Computed values

crystal & space group & system & functional & theoretical band-gap energy [eV] \\
\hline
Ti4FeZn & P4/mmm & - & HISS & 0.00 \\
TaMoSe₄ & Cm & - & HSE12s+SOC & 0.00 \\
Hf₂NiAg₃ & P4mm & - & PBEsol & 0.00 \\
LaYIrGa & - & film with its surfaces parallel to the (010) planes, ca. 10 Å thick, in the ordered crystal's own setting, outermost Ga sites occupied by In & HISS+SOC & 0.00 \\